At the r2SCAN+rVV10 level, BeZn4S2Se3 [R3m] shows an electron effective mass of 0.17 m_e. At the r2SCAN+D3(BJ) level, MgCuAgHfTe4 [I-4] (remark: doubtful) shows an electron effective mass of 0.47 m_e. At the r²SCAN level, MgZn3S2Te2 [R3m] shows an electron effective mass of 0.18 m_e. At the LDA level, Ag2InScSe3S [P1] shows an electron effective mass of 0.27 m_e.